ωB97M-V/SMD//B3LYP-D4 gives the first transition state in the aqueous oxidation of the Si-Si bond of Si(OH)3-SiH2SiH3 (a cluster model of silicon) by peracetic acid (3 further explicit waters, etchant at 1 mol/L, multistep oxidation; at this point: Si-O forms and H transfer) a Si-Si Wiberg bond order (bond to the leaving group) of 0.88, an intrinsic atomic orbital charge on the central Si of 1.52 e, an intrinsic atomic orbital charge on the leaving Si of 0.11 e and a Si-O Wiberg bond order (forming bond) of 0.26.

PBEsol on r2SCAN+rVV10 geometries gives a freestanding (010)-oriented Hf0.5Zr0.5O2 thin film 6 cation layers thick, cut from the ferroelectric orthorhombic Pca2_1 phase (polar axis c, Hf and Zr in alternate planes, 2×1 cell, bare, doped with 1 Ge for Hf per 53 Å² cell, dopants in the second cation layer) (remark: the same calculation in r2SCAN+rVV10 missed its lab check) a segregation energy from the film's middle (negative if favorable) of -0.443 eV per Ge.

r2SCAN+rVV10 gives the etch step PF3(g) → F (on 2 Mg) + PF2 (on 2 Mg and 1 O), with the surface's Mg-O parted (PF3 breaking its P-F bond) on bare MgO(100) (1.41 nm² cell) (remark: the saddle covers only a later part of the step; the saddle may be that of another motion) a zero-point correction to the transition-state energy (relative to the separated reactants) of 0.02 eV.

optB88-vdW//rev-vdW-DF2 gives Ir(acac)2 adsorbed on the Ir(100) surface (acac: acetylacetonate) (remark: the same calculation in rev-vdW-DF2 missed its lab check) a formation energy (against Ir(s), CH4(g), H2O(g) and H2(g)) of 7.98 eV.

r2SCAN molecular dynamics predicts that the recoil ejection of MoS from the surface of clean Mo(110) + 4.8 S/nm² (MoS kicked as a unit along the outward surface normal, shared ligands included, bound by 10 Mo-Mo, 1 Mo-S and 2 S-Mo bonds, Mo 1.74 Å below the topmost atom, 0.84 nm² supercell, T = 0 K) (remark: not checked against measurements) has an outward kinetic energy left to the MoS once it has escaped (estimated after a recoil of 11.47 eV) of 0.56 eV and an outward kinetic energy left to the MoS once it has escaped (estimated after a recoil of 14.57 eV) of 3.75 eV.

PBEsol gives diffusion of the pair of substitutional S and a vacancy on Si sites along the Σ5 (310)[001] symmetric tilt grain boundary in fluorite CoSi2 (remark: not checked against measurements; a lower path may exist) a migration barrier (along [001]) of 2.39 eV, a migration barrier (along [1-30]) of 3.08 eV, a migration barrier in the easiest direction minus the bulk's of 0.52 eV and a migration barrier in the easiest direction minus the bulk's, plus the segregation energy of -1.78 eV.

LAK on r2SCAN geometries gives an O atom (bonded to 2 In, 1 Ga and 1 Zn; 3.16 Å from the defect) at an O vacancy with one H 2.5 Å away (charge -1; as H on metal; the missing O was bonded to 3 In; the metals nearest to the vacant site are In at 1.9 Å, In at 2.2 Å, In at 2.4 Å, In at 2.5 Å and Ga at 3.6 Å) in non-crystalline In–Ga–Zn oxide with [In]:[Ga]:[Zn] = 5:1:6 (remark: such values missed their lab check; a learned potential made the glass; it may ionize in a larger cell; metals trap two of the electrons, and in HSE06 such forms are almost never as stable as charge +1; includes a lasting rearrangement of the glass) a quadrupole coupling C_Q of ¹⁷O of -2.66 MHz.

LDA predicts that Ruddlesden-Popper Ba4Zr3O10 ((001) film at -2% biaxial strain, space group Cmce, the ideal Ruddlesden-Popper cell's axes a ≤ b) (remark: the same calculation in r2SCAN+rVV10 missed its lab check; the Ruddlesden-Popper cell can't hold tilts that may lower it; r2SCAN+rVV10 missed a lab check of how strain shifts anatase's soft mode) has a soft-mode frequency along a of 122 cm-1, a soft-mode frequency along b of 122 cm-1, a soft-mode frequency along c of 157 cm-1, a soft-mode share of the ionic permittivity along a of 0.22, a soft-mode share of the ionic permittivity along b of 0.22 and a soft-mode share of the ionic permittivity along c of 0.28.

RPBE//rev-vdW-DF2 gives the reaction Ti(CH3)2Cp2* → Ti(CH2)(CH3)Cp2* + H* on Si-terminated C54-TiSi2(111) precovered with 2.8 (Cp) per nm² (1.82 nm² cell) (remark: the layer rearranges into a higher form than its reference, and a lower one may exist) an energy of the transition state less that on the clean surface, both relative to the gas of 1.31 eV.

r2SCAN predicts that an extra Y atom in PSG with P:Si = 1:8 (q = +1, ensemble mean over amorphous models, lowest-energy site in each) (remark: the glass is a bond-switching model) has a Bader charge of Y of 2.30 e and a net spin moment of 0.0 μB.

HSE06 ΔSCF on r2SCAN geometries gives a Zn atom (neighbours O at 1.91, 1.96 and 2.13 Å; H at 1.79 Å; nearest metal Zn at 2.67 Å; 1.79 Å from the defect) at an O vacancy holding one H (charge -1; as H on metal; the missing O was bonded to 1 In and 3 Zn; nearest metals Zn at 1.8 Å, Zn at 2.0 Å, Zn at 2.2 Å, In at 2.7 Å and Zn at 3.0 Å) in a-In-Zn-O (cation ratio In:Zn = 1:5) (remark: not checked against measurements; a learned potential made the glass; it may ionize in a larger cell; metals trap two of the electrons, and in HSE06 such forms are almost never as stable as charge +1; includes a lasting rearrangement of the glass; without the cell's charged background, about 0.2 eV higher per unit of positive charge) a core-level Zn 2p binding-energy shift (relative to its element's mean in the defect-free film) of 0.53 eV.

PBE0-D3(BJ)/SMD//B3LYP-D4 predicts that the reaction H3PO4 + Cd(OH)(TeH)(H2O)2 → P(O)(OH)2(OCd(OH)(H2O)2) + TeH2 in aqueous solution (1 M in pure H2O, no dissociation, no explicit solvent waters) (remark: checked against only a few measurements) has a Gibbs energy of reaction at 25 °C of 29.1 kJ/mol.

RPBE on r2SCAN geometries gives a substitutional Ag impurity at the Si site (Ag_Si) in Ni3Si (Pm-3m, #221) (rich limits from the elemental reference phases or the onset of spontaneous vacancy formation, neglecting secondary compound phases) (remark: not checked against measurements) a solution energy (Ni-rich, Ag from bulk Ag) of 1.47 eV and a solution energy (Si-rich, Ag from bulk Ag) of 3.17 eV.

r2SCAN predicts that substitutional bismuth on the aluminum site in RuAl (Pm-3m, No. 221) has a Bader charge of Bi of 0.35 e, a magnetic moment of Bi of 0 μB, a relaxation volume of 10.1 Å³, a shortest Bi-Ru distance of 2.64 Å and a shortest Bi-Al distance of 3.06 Å.

rev-vdW-DF2 on r2SCAN+rVV10 geometries gives the reaction In-O + H2S → In-SH + H-O of one molecule with one In-O bond in amorphous In2O3 (at one 2.1 Å bond picked as typical, with the attacked In bonded to 5 O, and the leaving O to 4 In at angles of 99°, 106° and 126° to the bond) (remark: barely checked against measurements; a learned potential made the glass; other bonds change too; probably about 0.2 eV too low, to judge by coupled cluster on molecules; the search is unsure in glasses with a metal) an activation barrier (from the molecule's lowest state beside the bond) of 0.17 eV.

DD-PBE0 on HSE06 geometries gives a substitutional Fe impurity at the Al site (Fe_Al) in AlN (S = 5/2 center, net charge 0, symmetry ~C3v) a net spin on all the Al atoms of 0.12 electrons, a net spin on all the Fe atoms of 4.11 electrons and a net spin on all the N atoms of 0.77 electrons.

r2SCAN gives Ar trapped at a vacancy of Al in ScAl (Pm-3m, #221) (Ar coordinated by 8 Sc and 1 Al) (remark: rough, from a coarse k-mesh) a relaxation volume of 15.8 Å³.

DD-r2SCAN gives Cl on O's site next to Si on Al's site in alpha-Al2O3 (R-3c) (in its lowest form at each charge) (remark: not checked against measurements) a relaxation volume (charge -1, Fermi level at the valence band top) of 22.1 Å³ and a relaxation volume (charge -1, Fermi level at the conduction band bottom) of 14.1 Å³.

PBEsol on HSE06 geometries gives a substitutional Pt impurity at the Si site (Pt_Si) in 4H-SiC (4H polytype, charge 0, spin 1, on the hexagonal site of Si, about Cs symmetry, nucleus: Pt with 4 C at 2.03 to 2.09 Å, part of the defect and with the most spin) (remark: transition-metal guests' couplings missed their lab check; the ground state is unsure; much of the isotropic part may be the PAW potential's error; the orbital term is left out, and may be large) an isotropic ¹⁹⁵Pt hyperfine coupling a of -264 MHz.

LAK on r2SCAN geometries gives an O atom (bonded to 1 In and 2 Ga; 2.84 Å from the defect) at interstitial H (charge -1; as a hydroxyl; nearest metals Zn at 2.5 Å, Zn at 2.6 Å, Ga at 2.7 Å, In at 2.9 Å and Zn at 3.0 Å) in non-crystalline In–Ga–Zn oxide with [In]:[Ga]:[Zn] = 1:1:2 (remark: such values missed their lab check; a learned potential made the glass; metals trap two of the electrons, and in HSE06 such forms are almost never as stable as charge +1; includes a lasting rearrangement of the glass) a quadrupole coupling C_Q of ¹⁷O of 5.25 MHz.

LDA gives perovskite BaTiO3 with 1 Ba replaced by Ca and 1 Ti by Zr in a supercell of 8 formula units (one quasi-random atomic arrangement, vanishing stress tensor, symmetry R3m, pseudo-cubic axes a, b, c from shortest to longest) (remark: the same calculation in r2SCAN+rVV10 missed its lab check; the cell is polar, so this may be a frozen ferroelectric's response) a soft-mode frequency along a of 54 cm-1, a soft-mode frequency along b of 54 cm-1, a soft-mode frequency along c of 54 cm-1, a soft-mode share of the ionic permittivity along a of 0.39, a soft-mode share of the ionic permittivity along b of 0.39 and a soft-mode share of the ionic permittivity along c of 0.39.

rev-vdW-DF2 predicts that the band of the O-H stretch of hydrogen-bonded OH bonded to Si (the lower in wavenumber of 2 such; one mode per cell) at the reacting site after the step Mg-O-H* + Hf(NMe2)4 → Mg-O-Hf(NMe2)3* + HNMe2 (earlier: MgCp2 binds at O-H and loses Cp as CpH, then H2O replaces the grafted group's Cp with OH, releasing CpH) on α-cristobalite SiO2(101) with 4.9 single silanols per nm² (1.6 nm² cell) (remark: not checked against measurements; the product may have lower forms) has an infrared intensity (per cell, field normal to the surface) of 1000 km/mol.

harmonic transition-state theory on r2SCAN+rVV10//rev-vdW-DF2 gives HCOOH* dissociation to HCO* + OH* on Ru(0001) with 1.9 chd/nm² preadsorbed (1.59 nm² cell, chd: 1,3-cyclohexadiene) (remark: the same calculation in rev-vdW-DF2 missed its lab check on clean surfaces' barriers; an adsorbed state may be short-lived) a log10 of the backward rate constant in s⁻¹ (300 °C, per site at unit coverages) of 3.6.

rev-vdW-DF2 gives Mo(C6H6)2 on C6H6-precovered (1.2 nm⁻²) Si-terminated tetragonal MoSi2(112) (surface cell area 1.65 nm²) (remark: an adsorbed state may be short-lived) a net Bader charge on the adsorbate of 0.23 e, a work function change on adsorption of -0.78 eV and a highest harmonic wavenumber of the adsorbate of 3091 cm-1.